Within r²SCAN, a (10-10)-oriented surface of La3ZnIn2 (P-3m1, No. 164) (9.4 Å slab) is found to have a density of states within about 0.2 eV of the Fermi energy of 0.813 states/eV per atom.